DFT results

r2SCAN molecular dynamics predicts that the recoil ejection of As from the surface of bare GaAs(110) surface (1.35 nm² slab at 0 K, outermost As with 3 bonds to substrate Ga, launched at 7.916 eV along the outward normal, single run) has a kinetic energy of the As along the normal (at 152.2 fs) of 0.41 eV and a kinetic energy of the As along the normal (at 206.05 fs) of 0.23 eV.